crystal  system  method  result
Be–Kr pair (neutral atoms, isolated)  positive sign corresponds to δ+ on Kr, lowest electronic state obtained  scalar-relativistic r2SCAN  dipole moment with the atoms 0.35 Å apart -0.45 D; dipole moment with the atoms 0.4 Å apart -1.15 D; dipole moment with the atoms 0.45 Å apart -1.08 D; dipole moment with the atoms 0.5 Å apart -0.80 D; dipole moment with the atoms 0.6 Å apart -0.05 D; dipole moment with the atoms 0.7 Å apart 2.63 D
gaseous BiPh2  name: diphenylbismuth  ωB97M-V without VV10//ωB97X-D3(BJ)  electric dipole moment 0.18 D
Cr–Mn pair (neutral atoms, isolated)  positive sign corresponds to δ+ on Mn, lowest electronic state obtained  scalar-relativistic r2SCAN  dipole moment with the atoms 1.8 Å apart -0.80 D; dipole moment with the atoms 2 Å apart -0.85 D; dipole moment with the atoms 2.2 Å apart -0.87 D
gaseous SnCl2(NMe2)2  name: dichlorobis(dimethylamido)tin  ωB97M-V without VV10//ωB97X-D3(BJ)  electric dipole moment 2.55 D